{"formula": "the second intermediate in the aqueous oxidation of the Cd-S bond of Cd(OH)(H2O)2-SH (a cluster model of CdS) by Br2", "case": "3 further explicit waters, etchant at 1 mol/L, multistep oxidation; at this point: with the bond whole and no new group other than water on the metal after the oxidant has split", "xc": "B3LYP-D4/C-PCM", "Cd–S_LG distance (LG: leaving group) [Å]": 2.559}